Calculated properties

formula, symmetry, method, lattice parameter a [Å], density ρ [g cm⁻³], mean nearest-neighbour distance [Å]
Ga4AsBi3, P-43m, r2SCAN, 6.181, 6.896, 2.607